DFT results

At the WC level, CoAlPb (Pnma) shows a density of states within about 0.4 eV of the Fermi energy of 0.648 states/eV per atom.
At the r²SCAN level, hexagonal Cu10AlIn (P-62m) ((0001) biaxial strain, ε = +2%) shows a density of states within about 0.4 eV of the Fermi energy of 0.278 states/eV per atom, an energy relative to the unstrained structure of 7.774 meV per atom and an average in-plane stress (σxx + σyy)/2 (tensile > 0) of 5.119 GPa.
At the HSE06 level, monoclinic Hf8Ni4As3P (Cm) (+1.5% (001) biaxial strain, out-of-plane dimension fixed) shows a density of states within about 0.4 eV of the Fermi energy of 0.460 states/eV per atom.
At the TASK level, 1T''-niobium ditelluride shows a density of states within about 0.4 eV of the Fermi energy of 0.360 states/eV per atom.
According to PBEsol, G-phase MnAl12 (uniaxial strain ∥ [111]: +0.75%) has a density of states within about 0.4 eV of the Fermi energy of 0.300 states/eV per atom, an energy relative to the unstrained structure of 0.496 meV per atom and a uniaxial tensile stress (negative in compression) of 1.312 GPa.
At the LDA level, orthorhombic Mo3RuIrPt (Amm2) (uniaxial strain ∥ [001]: +1.2%) shows a density of states within about 0.4 eV of the Fermi energy of 0.803 states/eV per atom.
According to AM05, cubic HfNb3Co8Al4 (Pm-3m) has a density of states within about 0.4 eV of the Fermi energy of 0.645 states/eV per atom, a spin polarization around the Fermi energy of 10.53 % and a largest local spin magnetic moment μ_spin of 0.845 μ_B.
According to MS2, Ge3Sn8C (P3m1) (+3% biaxial strain in the (0001) plane) has a density of states within about 0.4 eV of the Fermi energy of 0.172 states/eV per atom.
According to r²SCAN+rVV10, Ti2ZrMoSe8 (C2/m) (+3% biaxial strain in the (100) plane) has a density of states within about 0.4 eV of the Fermi energy of 0.316 states/eV per atom, a spin polarization around the Fermi energy of 63.07 %, a largest local spin magnetic moment μ_spin of 1.716 μ_B, an energy relative to the unstrained structure of 14.90 meV per atom and an average in-plane stress (σxx + σyy)/2 (tensile > 0) of 3.290 GPa.
At the PBEsol level, Y5ScNi2Zn4 (C2/m) (+3% biaxial strain in the (001) plane) shows a density of states within about 0.4 eV of the Fermi energy of 0.735 states/eV per atom, an energy relative to the unstrained structure of 14.51 meV per atom and an average in-plane stress (σxx + σyy)/2 (tensile > 0) of 3.744 GPa.
According to LDA, trigonal Nb4MoSi3C8 (P3m1) has a density of states within about 0.4 eV of the Fermi energy of 0.470 states/eV per atom.
According to r²SCAN, mu-Nb6Co7 (R-3m) has a density of states within about 0.4 eV of the Fermi energy of 1.115 states/eV per atom, a spin polarization around the Fermi energy of -16.73 % and a largest local spin magnetic moment μ_spin of 1.746 μ_B.